Computed values

Q: What does PBEsol give for a (101̄0)-oriented scandium monosulphide surface (#194) (12.3 Å film)?
A: The workfunction is 3.65 eV.

Task: estimate the LDA result for a (110)-oriented TaPt surface (#123) (5.9 Å film).
Answer: workfunction 4.46 eV

Q: What does HSE12 give for a thin (100)-oriented layer of Pd₄AgSn (about 8 Å thick (on the ordered crystal's own axes), with Cu for the outermost Pd)?
A: The workfunction is 4.18 eV.

Task: estimate the r2SCAN+SOC result for a (110)-oriented RuRhPt₂Al₄ surface (#99) (8.7 Å film).
Answer: workfunction 4.84 eV

Q: What does r2SCAN+D3(BJ)+SOC give for the (010) surface of HfGe (Cmcm) (10.0 Å film)?
A: The workfunction is 3.78 eV.

Task: estimate the r2SCAN result for a (010)-oriented CaNiAl surface (#57) (11.2 Å film).
Answer: workfunction 3.04 eV

Task: estimate the PBEsol result for a (100)-oriented GaAlAs₂ surface (#44) (5.6 Å film).
Answer: workfunction 4.99 eV

Q: What does HISS give for a 2D slab of Ta₂BSe₂ (#166) (3 layers) (remark: doubtful)?
A: The workfunction is 5.48 eV.